## TlGaCl2F4 [C2/m]
DFT-PBEsol results
remark: without LO-TO splitting
ω_max(Γ): 496 cm^-1

## lithium magnesium borate [P-1, triclinic]
DFT-PBEsol results
remark: without LO-TO splitting
ω_max(Γ): 1258 cm^-1

## WRu2Zn [Fm-3m, cubic]
DFT-PBEsol results
remark: without LO-TO splitting
ω_max(Γ): 246 cm^-1

## BaRh2O6 [P-31m, trigonal], using the CaRh2O6 cell parameters
DFT-PBEsol results
remark: without LO-TO splitting
ω_max(Γ): 705 cm^-1

## rock-salt TiC [Fm-3m], -1% uniaxial strain along [111]
DFT-PBEsol results
remark: without LO-TO splitting
ω_max(Γ): 551 cm^-1

## TaSi [Cmcm, orthorhombic]
DFT-HSE06 results
remark: without LO-TO splitting
ω_max(Γ): 468 cm^-1

## Ga4Cd [C2/m, monoclinic]
PET-OMat-S (machine-learned potential) results
remark: without LO-TO splitting
ω_max(Γ): 180 cm^-1

## HfPt4Se9Te [P3m1, trigonal], (0001)-plane biaxial strain: +2.4%, cell clamped out of plane
r2SCAN+D3(BJ) results
remark: without LO-TO splitting
ω_max(Γ): 227 cm^-1